1. zinc-blende CdS, As at an interstitial site: DFT (r2SCAN) (remark: the guest may have taken a host atom's site) nearest-neighbor As-S distance (charge state +3) 2.30 angstrom, nearest-neighbor As-S distance (charge state -1) 2.23 angstrom
2. 3R-MoS2 (space group R3m), As atom occupying a Mo lattice site: hybrid DFT (HSE06) nearest-neighbor As-S distance (charge state 0) 2.41 angstrom, displacement of As from the lattice site in charge state 0 0.04 angstrom, nearest-neighbor As-S distance (charge state -1) 2.41 angstrom, displacement of As from the lattice site in charge state -1 0.04 angstrom, nearest-neighbor As-S distance (charge state -2) 2.44 angstrom, displacement of As from the lattice site in charge state -2 0.05 angstrom
3. tungstenite (S2W) (space group P6_3/mmc), As at an interstitial site: DD-RSH-CAM nearest-neighbor As-S distance (charge state +2) 2.46 angstrom, nearest-neighbor As-S distance (charge state -1) 2.05 angstrom